crystal	space group	case	functional	remark	result
m-HfO₂	-	Ba at the Hf position, global-minimum configuration found for each charge state	DD-r2SCAN	not checked against measurements	lowest of the three principal elastic dipole components, charge -2, Fermi level pinned to the VBM (positive = lattice dilation) 16.8 eV; elastic dipole tensor, middle principal component, q = -2, EF at VBM, positive if the defect expands the lattice 27.6 eV; highest elastic dipole principal value for the defect with charge -2, Fermi level at the top of the valence band (expansion positive) 38.8 eV
wurtzite AlN	P63mc	C on N's site next to a vacancy of Al, in its lowest form at each charge	r²SCAN	the pair may not be bound; not checked against measurements	lowest of the three principal elastic dipole components, charge -3, Fermi level pinned to the VBM (positive = lattice dilation) -8.8 eV; elastic dipole tensor, middle principal component, q = -3, EF at VBM, positive if the defect expands the lattice 22.2 eV; highest elastic dipole principal value for the defect with charge -3, Fermi level at the top of the valence band (expansion positive) 27.2 eV